Computed values

| Crystal | Case | Theory | Remark | Harmonic wavenumber (intensity-weighted mean) [cm-1] |
|---|---|---|---|---|
| SiO2(101) (α-cristobalite, 4.9 single silanols/nm²) | band of the scissor of CH2 bonded to C and N (mixed with the scissor of CH2 bonded to two C; 3 modes per cell) at the reacting site after the step O-H* + SiMe3(NC4H8) → O-SiMe2(NC4H8)* + CH4, supercell cross-section 1.6 nm² | rev-vdW-DF2 | such values missed their lab check in r2SCAN+rVV10; the product may have lower forms | 1448 |